1. tetragonal ordered Ba₀.₅Sr₀.₅B₂C₂ (space group #97), carriers: electrons: PBEsol, with HSE06's band energies acoustic phonons' share of the electrons' resistance, to the nearest 5% 10 %, electrons' density-of-states mass on HSE06's bands 1.15 mₑ